Computed values

compound	case	functional	remark	stable charge with the Fermi level at the VBM of Al0.25Ga0.75N [e]	stable charge with the Fermi level at the CBM of Al0.25Ga0.75N [e]
nitrogen dangling bond with three Ga neighbours plus an added F atom, near the interface of SiO<sub>2</sub> grown on the polar faces of Al<sub>0.25</sub>Ga<sub>0.75</sub>N	1.1 Å from the SiO<sub>2</sub>/N-face Al<sub>0.25</sub>Ga<sub>0.75</sub>N(000-1) interface (interface 2), on the Al<sub>0.25</sub>Ga<sub>0.75</sub>N side	HISS	one site in one model; shallow levels aren't counted; a lower structure may be missing; the passivant also bonds to other atoms; the passivant doesn't stay bonded at the defect; the defect moves or rebonds away from this site; a nearby site is lower; a lower state of another sort isn't counted	1	-2